With DFT (r2SCAN), we obtain for C$_9$H$_{14}$Br$_2$O$_2$ (P$\bar{1}$, #2) a r2SCAN gap without the coupling of 4.87 eV.

Calculations on TeBr$_4$ (C2/c, #15) with r2SCAN+rVV10 yield an electron density of states mass of 2.3 m_e, an effective density of conduction states at 300 K of 8.6e+19 per cm³, a distance to the next conduction band of 0.12 eV, a hole mass of 3.6 m_e, a hole density of states mass of 5.3 m_e and an effective density of valence states at 300 K of 3e+20 per cm³.

Calculations on Y6SnGe2S3 (C2/m) with DFT (r2SCAN) yield a permittivity at 633 nm (ε1) of 5.1 and a permittivity at 633 nm (ε2) of 9.7.

With DFT (r2SCAN), we obtain for intermetallic La$_3$Rh$_2$Cu$_4$ (C2/m, #12) an electrons per atom (filled shells, La 5d) of 2.2, a band centre from the Fermi level (filled shells, La 5d) of -2.47 eV, an electrons per atom (filled shells, La 4f) of 0.2, a band centre from the Fermi level (filled shells, La 4f) of -2.00 eV, an electrons per atom (filled shells, Rh 4d) of 8.5 and a band centre from the Fermi level (filled shells, Rh 4d) of -2.20 eV.

Calculations on LaRhPdSn (P-3m1) with DFT (r2SCAN) yield an absorption of a small sphere in water (400 to 700 nm) of 22 μm²/μm³ and an absorption of a small sphere in water (700 to 1350 nm) of 7.4 μm²/μm³.

With DFT (r2SCAN), we obtain for MnFe (P4/mmm) a magnetisation of 1.15 T and a spin polarisation at Fermi level of -29 %.

Calculations on FeNbMo$_2$Se$_8$ (iron niobium molybdenum selenide) (Pmm2, #25) with r2SCAN+rVV10 yield a site moments (Fe) of 1.85 μB and a site moments (Nb) of -0.25 μB.

Calculations on C8H4F3N (P21/c) with r2SCAN+rVV10 yield an electrons per atom (filled shells, F 2p) of 5.2 and a band centre from the valence band top (filled shells, F 2p) of -5.20 eV.

Calculations on intermetallic MnAu$_7$ (I4/mmm, #139) with DFT (r2SCAN) yield a states at the Fermi level per eV per atom of its element (Mn 3d) of 0.22 and a states at the Fermi level per eV per atom of its element (Au 5d) of 0.077.

With DFT (r2SCAN), we obtain for Na$_3$Y$_3$TeS$_8$ (R$\bar{3}$m, #166) a computed band gap of 2.08 eV.

With r2SCAN+rVV10, we obtain for Cs$_2$Hg$_3$Cl$_8$ (cesium mercury chloride) (C2/m, #12) a hole mass (along b) of 1.6 m_e, a hole mass (along c) of 6.1 m_e and a hole mass (normal to the bc plane) of 25 m_e.

Calculations on OsIBr$_3$ (Cc, #9) with r2SCAN+rVV10 yield a sizes of spin moments (with spin-orbit coupling, Os) of 0.86 μB and a sizes of spin moments (with spin-orbit coupling, I) of 0.11 μB.

Calculations on RbMgUCl6 (P-31c) with hybrid DFT (HSE06) yield a computed least direct gap of 3.21 eV.

With DFT (r2SCAN), we obtain for intermetallic La$_3$Ni$_2$Rh$_7$ (R$\bar{3}$m, #166) an electrons per atom (filled shells, La 5d) of 2.2, a band centre from the Fermi level (filled shells, La 5d) of -2.54 eV, an electrons per atom (filled shells, La 4f) of 0.2, a band centre from the Fermi level (filled shells, La 4f) of -1.71 eV, an electrons per atom (filled shells, Ni 3d) of 8.8 and a band centre from the Fermi level (filled shells, Ni 3d) of -1.66 eV.

With DFT (r2SCAN), we obtain for intermetallic LaNiRhGa$_2$ (P4/nmm, #129) a shear modulus of 40.3 GPa, a Young's modulus of 108 GPa, a Poisson ratio of 0.34, a density of 8.14 g/cm³, a hydrostatic bulk modulus of 115 GPa and a universal anisotropy index of 0.06.

With DFT (r2SCAN), we obtain for intermetallic YPtSn$_2$ (P4/nmm, #129) an interband ε2 (0.5 eV) of 21, an interband ε2 (0.75 eV) of 13, an interband ε2 (1 eV) of 20, an interband ε2 (1.25 eV) of 19, an interband ε2 (1.5 eV) of 17 and an interband ε2 (2 eV) of 19.

With r2SCAN+rVV10, we obtain for BiPt$_2$Te$_3$ (bismuth platinum telluride) (P$\bar{3}$m1, #164) (remark: metallic, and in good metals electrons carry most of the heat) a bulk over shear modulus of 1.98, a longitudinal sound speed of 3.11 km/s, a transverse sound speed of 1.71 km/s, a mean sound speed of 1.91 km/s, a Debye temperature of 193 K and a minimum lattice thermal conductivity of 0.42 W/(m K).

Calculations on Cs$_3$GeTe$_3$ (C2/c, #15) with r2SCAN+rVV10 yield a computed least direct gap with spin-orbit coupling of 1.37 eV.

With DFT (r2SCAN), we obtain for the 57Fe Mössbauer spectrum of Fe2VAl (Fm-3m) an isomer shift against α-iron (Fe) of -0.05 mm/s and a quadrupole splitting (Fe) of 0.00 mm/s.

With DFT (r2SCAN), we obtain for intermetallic Y$_3$MgIr$_3$Zn$_2$ (Amm2, #38) a quadrupole coupling size (Zn) of 6.53 MHz and a highest NQR line (Zn) of 1.76 MHz.

With DFT (r2SCAN), we obtain for Pd7Cu2 (C2/m) a magnetisation of 0.091 T and a spin polarisation at Fermi level of -19 %.

With DFT (r2SCAN), we obtain for CaTi2O5 (Cmcm) a formation energy of -3.33 eV per atom.

Calculations on intermetallic BaAg$_3$Ga$_2$ (P6/mmm, #191) with DFT (r2SCAN) yield a mean Bader charge (Ba) of 1.23 e, a mean Bader charge (Ag) of -0.43 e and a mean Bader charge (Ga) of 0.03 e.

With DFT (r2SCAN), we obtain for intermetallic TaCoAu (I4mm, #107) a mean Bader basin volume (Ta) of 13.4 Å³, a mean Bader basin volume (Co) of 12.8 Å³ and a mean Bader basin volume (Au) of 19.3 Å³.